{"compound": "amorphous InGaZnO4 with a low mass density of 5.24 g cm⁻³", "system": "O atom (bonded to 1 In and 2 Ga; 3.12 Å from the defect) at an O vacancy holding one H (charge +1; as H on metal; the missing O was bonded to 2 In and 2 Zn; nearest metals In at 2.0 Å, Zn at 2.2 Å, In at 2.2 Å, Zn at 2.3 Å and Ga at 3.4 Å)", "method": "LAK on r2SCAN geometries", "remark": "such values missed their lab check; a learned potential made the glass", "quadrupole coupling C_Q of ¹⁷O [MHz]": 4.52}